Computed values

According to r2SCAN, SnGe3O8 [P2] (-1% uniaxial strain along [001]) (remark: doubtful) has a hole effective mass (harmonic mean over directions) of 2.295 m0.